r2SCAN+rVV10 run on Gd₂SnS₄ (space group I4̄2d, No. 122) finished: quadrupole splitting of ¹¹⁹Sn = 0.63 mm/s